[ωB97X-D3(BJ)] gas-phase formation of SiCl(CH₃)₂(OCH₃) and CH₄ from SiCl(CH₃)₃ and CH₃OH by protonolysis: activation entropy at 298 K and 1 bar (from separated reactants, singlet path) = -159.0 J/(mol K), zero-point contribution to the activation enthalpy (from separated reactants, singlet path) = -3.3 kJ/mol
[ωB97X-D3(BJ)] gas-phase reaction HfCp2Cl2 + Si(OH)(CH3)(OSiH3)2 → Hf(OSi(CH3)(OSiH3)2)CpCl2 + CpH, second reactant: a molecular model of a silanol beside a methyl; surface modeled: a low-k organosilicate: activation entropy at 298 K and 1 bar (from separated reactants, singlet path) = -228.4 J/(mol K), zero-point contribution to the activation enthalpy (from separated reactants, singlet path) = -8.7 kJ/mol
[ωB97X-D3(BJ)] gas-phase reaction Al(CH3CH(CH3)O)(CH3)2 + cyclo[OSiH2OSiH2OSiH2OSiH2] → Al(OSiH2OSiH2OSiH2OSiH2CH3)(CH3CH(CH3)O)(CH3), second reactant: a molecular model of a siloxane ring of four Si; surface modeled: silica: activation entropy at 298 K and 1 bar (from separated reactants, singlet path) = -251.1 J/(mol K), zero-point contribution to the activation enthalpy (from separated reactants, singlet path) = 11.0 kJ/mol
[ωB97X-D3(BJ)] the gas-phase protolysis Ni(CH2CHCH2)Cp + CH3OH → Ni(CH2CHCH2)(CH3O) + CpH: activation entropy at 298 K and 1 bar (from separated reactants, singlet path) = -162.9 J/(mol K), zero-point contribution to the activation enthalpy (from separated reactants, singlet path) = -8.2 kJ/mol
[ωB97X-D3(BJ)] gas-phase oxidative addition Ir(acac)(cod) + NH3 → IrH(acac)(NH2)(cod), acac: acetylacetonate, cod: 1,5-cyclooctadiene: activation entropy at 298 K and 1 bar (from separated reactants, singlet path) = -143.2 J/(mol K), zero-point contribution to the activation enthalpy (from separated reactants, singlet path) = -2.5 kJ/mol
[ωB97X-D3(BJ)] gas-phase abstraction pathway from SnCl₄ + SiH₃ to SnCl₃ + SiH₃Cl: activation entropy at 298 K and 1 bar (from separated reactants, doublet path) = -134.6 J/(mol K), zero-point contribution to the activation enthalpy (from separated reactants, doublet path) = 8.7 kJ/mol
[ωB97X-D3(BJ)] gas-phase reaction Ru(C2H5)Cp(CO) + SiH3OH → RuH(OSiH3)(C2H5)Cp(CO), second reactant: a molecular model of a lone silanol, in its smallest model; surface modeled: silica: activation entropy at 298 K and 1 bar (from separated reactants, singlet path) = -178.6 J/(mol K), zero-point contribution to the activation enthalpy (from separated reactants, singlet path) = -0.7 kJ/mol
[ωB97X-D3(BJ)] insertion reaction BCl₃ + SiF₂ → BCl₂SiClF₂ in the gas phase: activation entropy at 298 K and 1 bar (from separated reactants, singlet path) = -147.1 J/(mol K), zero-point contribution to the activation enthalpy (from separated reactants, singlet path) = 1.4 kJ/mol
[ωB97X-D3(BJ)] TiCl₄ + SiH₂Cl₂ → Ti(SiHCl₂)Cl₃ + HCl (silylation, gas phase): activation entropy at 298 K and 1 bar (from separated reactants, singlet path) = -151.5 J/(mol K), zero-point contribution to the activation enthalpy (from separated reactants, singlet path) = -5.1 kJ/mol
[ωB97X-D3(BJ)] the gas-phase insertion SiH3N(CH3)2 + SiCl2 → CH3N(CH3)SiH2SiHCl2: activation entropy at 298 K and 1 bar (from separated reactants, singlet path) = -177.3 J/(mol K), zero-point contribution to the activation enthalpy (from separated reactants, singlet path) = 3.2 kJ/mol
[ωB97X-D3(BJ)] gas-phase protolysis RhCp(CO)2 + HCOOH → Rh(HCOO)(CO)2 + CpH: activation entropy at 298 K and 1 bar (from separated reactants, singlet path) = -177.3 J/(mol K), zero-point contribution to the activation enthalpy (from separated reactants, singlet path) = -11.5 kJ/mol
[ωB97X-D3(BJ)] gas-phase abstraction Ru(PhEt)(chd) + CH3 → Ru(cyclo[C(CHCH3)CHCHCHCHCH])(chd) + CH4, PhEt: ethylbenzene, chd: 1,3-cyclohexadiene: activation entropy at 298 K and 1 bar (from separated reactants, doublet path) = -140.6 J/(mol K), zero-point contribution to the activation enthalpy (from separated reactants, doublet path) = -3.3 kJ/mol
[ωB97X-D3(BJ)] gas-phase abstraction pathway from BCl₃ + SiCl₃ to BCl₂ + SiCl₄: activation entropy at 298 K and 1 bar (from separated reactants, doublet path) = -167.6 J/(mol K), zero-point contribution to the activation enthalpy (from separated reactants, doublet path) = 0.9 kJ/mol
[ωB97X-D3(BJ)] gas-phase addition MoO2(acac)2 + HCl → MoO(acac)2(OH)Cl, acac: acetylacetonate: activation entropy at 298 K and 1 bar (from separated reactants, singlet path) = -165.2 J/(mol K), zero-point contribution to the activation enthalpy (from separated reactants, singlet path) = 11.1 kJ/mol
[ωB97X-D3(BJ)] the gas-phase reaction MoF6 + cyclo[NHSiH2NHSiH2] → Mo(NHSiH2NHSiH2F)F5, second reactant: a molecular model of a silazane ring of two Si; surface modeled: silicon nitride (remark: a structure keeps a stray imaginary mode): activation entropy at 298 K and 1 bar (from separated reactants, singlet path) = -185.4 J/(mol K), zero-point contribution to the activation enthalpy (from separated reactants, singlet path) = 12.3 kJ/mol
[ωB97X-D3(BJ)] gas-phase reaction Ru(chd)(CO)2 + HOSiH2OSiH2OH → RuH(OSiH2OSiH2OH)(chd)(CO)2, second reactant: a molecular model of a pair of neighbouring silanols; surface modeled: silica; chd: 1,3-cyclohexadiene: activation entropy at 298 K and 1 bar (from separated reactants, singlet path) = -201.3 J/(mol K), zero-point contribution to the activation enthalpy (from separated reactants, singlet path) = -7.3 kJ/mol